formula	method	shortest distance across [Å]
cubic LaN (100) on a cubic C (100) substrate	r2SCAN+rVV10	1.30